formula, symmetry, theory, result
K2NiI4, P-1, r2SCAN+U+rVV10, mean Bader charge on potassium atoms 0.84 e; mean Bader charge on nickel atoms 0.75 e; mean Bader charge on iodine atoms -0.61 e
Sc2Mg2Ag2CdTl, P-4m2, r²SCAN, mean Bader charge on scandium atoms 1.47 e; mean Bader charge on magnesium atoms 1.53 e; mean Bader charge on silver atoms -1.46 e; mean Bader charge on cadmium atoms -1.48 e; mean Bader charge on thallium atoms -1.61 e
AgPF6, R-3, r²SCAN, mean Bader charge on silver atoms 0.87 e; mean Bader charge on phosphorus atoms 4.00 e; mean Bader charge on fluorine atoms -0.81 e
cubic perovskite BaTiO₃, -, r²SCAN, mean Bader charge on barium atoms 1.57 e; mean Bader charge on titanium atoms 2.32 e; mean Bader charge on oxygen atoms -1.30 e